DFT results

## Ba3InGaSn2 (Imm2)
r2SCAN meta-GGA results
remark: metallic, and in good metals electrons carry most of the heat
bulk over shear modulus: 1.55
longitudinal sound speed: 3.35 km/s
transverse sound speed: 1.97 km/s
mean sound speed: 2.19 km/s
Debye temperature: 196 K
minimum lattice thermal conductivity: 0.37 W/(m K)

## Rh4SiSb3 (Pm)
r2SCAN meta-GGA results
remark: metallic, and in good metals electrons carry most of the heat
bulk over shear modulus: 2.33
longitudinal sound speed: 5.03 km/s
transverse sound speed: 2.63 km/s
mean sound speed: 2.94 km/s
Debye temperature: 337 K
minimum lattice thermal conductivity: 0.85 W/(m K)